1. Cs2AuCuTe2 in C2/m: DFT (r2SCAN) formation enthalpy -0.78 eV per atom
2. AgAuZnGeTe₄ in P2, 2 + 2 superlattice: PET-OMat-S (machine-learned potential) formation enthalpy -0.18 eV per atom
3. In₃GaTe₂S₂ in Pm: PBEsol+D3(BJ) (remark: doubtful: it includes the strain energy of another functional's geometry) formation enthalpy -0.44 eV per atom
4. SiP, two-dimensional crystal: r2SCAN+D3(BJ) formation enthalpy -0.12 eV per atom
5. V2B3 in Cmcm: SOGGA formation enthalpy -0.89 eV per atom; vs experiment: formation enthalpy -345.18 kJ/mol (298 K)
6. Ta₄CoNi in Cmme, 1 + 1 superlattice: hybrid DFT (HSE06) (remark: doubtful: it includes the strain energy of another functional's geometry) formation enthalpy -0.14 eV per atom
7. VMo₂Si₃C₆ in P3m1: DFT-LDA (remark: doubtful: it includes the strain energy of another functional's geometry) formation enthalpy 0.20 eV per atom
8. Ga₄Se₃STe₂ in Cm: DFT (r2SCAN) formation enthalpy -0.64 eV per atom